First-principles data

r²SCAN run on O interstitial at the 53° asymmetric GB (12 -10 -2 3)/(-4 -6 10 13) in hcp Ru, MLFF-screened site, rank 30 out of 161 counting from the most stable, areal solute concentration 0.77 atoms/nm² (remark: not checked against measurements) finished: segregation energy vs. lowest-energy bulk site in Ru (E_seg < 0: bound) = -1.75 eV